Simulation summary

iridium ditelluride in C2/m, monoclinic by DFT (r2SCAN) => calculated density 10.21 g/cm^3, energy relative to competing phases -60 meV/atom, cohesive energy of the solid 4.23 eV atom⁻¹, N(EF) 0.17 per eV per atom; vs experiment: IrTe2 (P-3m1): density = 10.3 g/cm³ (X-ray density)